DFT results

formula  space group  system  theory  remark  result
3C-gallium phosphide  -  substitutional Hg on the Ga site (HgGa), most favourable atomic arrangement for each defect charge  DD-r²SCAN  not checked against measurements  principal value of the isotropic elastic dipole tensor, P, for q = -1 and E_F = E_VBM (positive = expansive) 4.7 eV
zinc blende indium phosphide  #216  substitutional Cr on the In site (CrIn), most favourable atomic arrangement for each defect charge  HSE  -  principal value of the isotropic elastic dipole tensor, P, for q = +1 and E_F = E_VBM (positive = expansive) -5.0 eV
zinc-blende AlAs  F-43m  interstitial Ti, in the lowest form on its migration path  GGA-PBEsol  not checked against measurements  principal value of the isotropic elastic dipole tensor, P, for q = +1 and E_F = E_VBM (positive = expansive) 3.1 eV
germanium-I  -  substitutional vanadium dopant, most favourable atomic arrangement for each defect charge  HSE  -  principal value of the isotropic elastic dipole tensor, P, for q = -1 and E_F = E_VBM (positive = expansive) 2.5 eV
zinc-blende GaAs  F-43m  Mo on Ga's site, in its lowest form at each charge  DD-r²SCAN  -  principal value of the isotropic elastic dipole tensor, P, for q = -1 and E_F = E_VBM (positive = expansive) 1.2 eV